| crystal | space group | method | energy of formation [eV per atom] | lab value |
|---|---|---|---|---|
| ZnGeAs2 | P-4m2 | DFT-PBEsol | -0.10 | ZnGeAs2 (I-42d): formation enthalpy -73.2 kJ/mol, or -0.19 eV/atom |